Computed values

Compound, Symmetry, Theory, Elastic modulus c44 [GPa], Elastic modulus c55 [GPa], Elastic modulus c66 [GPa], Elastic modulus c15 [GPa], Elastic modulus c25 [GPa], Elastic modulus c35 [GPa]
LaRuSn, C2/m, DFT (r2SCAN), 42.8, 26.9, 51.0, 3.5, 5.4, -26.2